First-principles data

Task: estimate the ωB97M-V//r2SCAN+rVV10 result for the reaction Hf(HCOO)3* + F* + HCOOH(g) → Hf(HCOO)4* + HF(g) at a top Hf atom (originally bonded to 6 F) on amorphous HfF₄ (1.39 nm² cell) (remark: not checked against measurements; one site of one small amorphous model).
Answer: reaction energy of the ligand's uptake -0.03 eV

Task: estimate the rev-vdW-DF2//r2SCAN+rVV10 result for the reaction CuI* + Cl* + HI(g) → CuI2* + HCl(g) at a top Cu atom (originally bonded to 4 Cl) on (001) facet of CuCl₂ (1.67 nm² cell) (remark: not checked against measurements; a lower magnetic state may exist; its electronic state is in doubt).
Answer: reaction energy of the ligand's uptake -1.43 eV

Task: estimate the ωB97M-V//r2SCAN+rVV10 result for the reaction AlCl2* + F* + HCl(g) → AlCl3* + HF(g) at a top Al atom (originally bonded to 3 O and 3 F) on fluorinated α-Al₂O₃ (0001) surface with an F coverage of 15.3 nm⁻² (1.37 nm² cell) (remark: not checked against measurements; a state may be metastable).
Answer: reaction energy of the ligand's uptake 1.33 eV

Q: What does ωB97M-V//r2SCAN+rVV10 give for the reaction Cu* + pyridine(g) → Cu(py)* (py = pyridine) at a top Cu atom (originally bonded to 3 I) on (110) facet of CuI (1.52 nm² cell) (remark: not checked against measurements; includes a rearrangement of the surface)?
A: The reaction energy of the ligand's uptake is -0.93 eV.